Simulation summary

Within r2SCAN+SOC, neutral interstitial carbon (C_i) in alpha-WP2 (36-atom simulation cell, W-rich chemical potentials) (remark: doubtful: it includes the strain energy of another functional's geometry) is found to have a defect formation enthalpy ΔH_f of 3.50 eV. A neutral Se vacancy (site 2 of 3) in NaPSe3 (P-1) (30-atom cell, from the pure elements) was studied in PET-OMAD-S (machine-learned potential), where its defect formation enthalpy ΔH_f equals 0.71 eV. Within r2SCAN+SOC, a neutral Au vacancy (site 1 of 5) in Mg2Au9 (P-1) (33-atom cell, Mg-rich) (remark: doubtful: it includes the strain energy of another functional's geometry) is found to have a defect formation enthalpy ΔH_f of 0.34 eV. Within AM05, a neutral vacancy on the titanium sublattice (V_Ti) in MgTiPd (P4/nmm) (54-atom supercell, referenced to the pure elements) (remark: doubtful: it includes the strain energy of another functional's geometry) is found to have a defect formation enthalpy ΔH_f of 3.46 eV. A neutral titanium antisite on the iridium site (Ti_Ir) in Ti2CrIr (P4/mmm) (32-atom supercell, referenced to the pure elements) was studied in DFT-HSE06 (remark: doubtful: it includes the strain energy of another functional's geometry), where its defect formation enthalpy ΔH_f equals 3.09 eV. Within DFT-r2SCAN, a neutral tellurium interstitial (Te_i) in ordered YTe0.5S0.5 (P63/mmc) (32-atom supercell, referenced to the pure elements) is found to have a defect formation enthalpy ΔH_f of 3.69 eV. Within DFT-r2SCAN, a neutral potassium interstitial (K_i) in KInW2O8 (P-3m1) (36-atom supercell, referenced to the pure elements) is found to have a defect formation enthalpy ΔH_f of -0.12 eV. A neutral arsenic interstitial (As_i) in InAl5As6 (C2) (48-atom supercell, referenced to the pure elements) was studied in DFT-PBEsol, where its defect formation enthalpy ΔH_f equals 2.86 eV.